- AlBaSi (space group No. 187): isotropic Eliashberg theory in PBEsol superconducting temperature by isotropic Eliashberg theory 3.6 K
- tetragonal BMo: isotropic Eliashberg theory in PBEsol superconducting temperature by isotropic Eliashberg theory 0.5 K
- BaSn3 (space group No. 194): isotropic Eliashberg theory in PBEsol superconducting temperature by isotropic Eliashberg theory 1.5 K
- SrSn (space group Cmcm): isotropic Eliashberg theory in PBEsol superconducting temperature by isotropic Eliashberg theory 0.0 K
- In2Li3 (space group No. 166): isotropic Eliashberg theory in PBEsol superconducting temperature by isotropic Eliashberg theory 0.0 K
- YGaI (space group P-3m1): isotropic Eliashberg theory in PBEsol superconducting temperature by isotropic Eliashberg theory 0.0 K
- HfN3Ti2 (space group No. 164): isotropic Eliashberg theory in PBEsol superconducting temperature by isotropic Eliashberg theory 7.1 K
- fluorite-type PtSn2 (space group Fm-3m): isotropic Eliashberg theory in PBEsol superconducting temperature by isotropic Eliashberg theory 0.0 K